Calculated properties

wurtzite AlN [P63mc], Mg migration by the interstitial mechanism, path: the lowest for long-range travel within one plane, charge +2 by r2SCAN (remark: a rival form or path lies close; not checked against measurements) -> energy barrier to migration with the cell volume changed hydrostatically by -1.5% 1.884 eV, energy barrier to migration with the cell volume changed hydrostatically by +1.5% 1.831 eV, migration energy at -2% biaxial strain in the (001) plane 1.921 eV, migration energy at +2% biaxial strain in the (001) plane 1.760 eV, E_m under [100] uniaxial stress at -1% strain (most favourable orientation) 1.835 eV, E_m under [100] uniaxial stress at +1% strain (most favourable orientation) 1.806 eV